HSE12 predicts that Ag₂HgGeSe₃Te [Cm] has a calculated minimum direct energy gap of 0.647 eV.
DFT (PBEsol) gives the (100) surface of MgBeZn2O4 [I-42m] (6.6 Å film) a calculated minimum direct energy gap of 0.692 eV.
HSE06@PBE predicts that an isolated sheet of ordered Sn₀.₅Ge₀.₅Bi₂Te₄ [Cm] (number of layers: 1) has a calculated minimum direct energy gap of 0.785 eV.
HSE06+D3(BJ) predicts that an isolated sheet of BiSbSe₃ [Pmn2₁] (2-layer stack) has a calculated minimum direct energy gap of 1.471 eV and a m_h* (harmonic average over directions) of 0.686 m0.
hybrid DFT (HSE06) predicts that an isolated sheet of ordered MoS₁.₅Te₀.₅ [Pmc2₁] (number of layers: 1) has a calculated minimum direct energy gap of 1.931 eV.
DFT (PBEsol) predicts that the (0001) facet of strontium silver sulfide SrAg₂S₂ [P3̄m1] (slab thickness = 20.7 Å) has a calculated minimum direct energy gap of 0.585 eV.
hybrid DFT (HSE06) predicts that a (100)-cut slab of NiSiSe (film thickness ~8 Å) has a calculated minimum direct energy gap of 0.401 eV.
HISS gives an isolated sheet of zirconium tin sulfide ZrSnS₄ [Pmc2₁] (number of layers: 1) a calculated minimum direct energy gap of 2.286 eV.
HSEsol predicts that the PbCd₃Se₂Te₂(010) surface [Amm2] (slab thickness = 10.1 Å) has a calculated minimum direct energy gap of 2.267 eV.
HISS+SOC predicts that the (110) surface of KTlSe3 [Cmc21] (12.0 Å film) has a calculated minimum direct energy gap of 1.900 eV.
DFT (PBEsol) predicts that the (010) surface of Ag2SnSSe2 [Cmc21] (3.6 Å film) has a calculated minimum direct energy gap of 0.783 eV.
hybrid DFT (HSE06) gives LaSnSbO₆ [P312] a calculated minimum direct energy gap of 5.151 eV.